Simulation summary

PBEsol predicts that WMoTa₂N₄ (P6̄m2) (superlattice period 1 + 1) has an electronic DOS in a window of about ±0.4 eV centered on the Fermi energy of 0.407 states/eV per atom.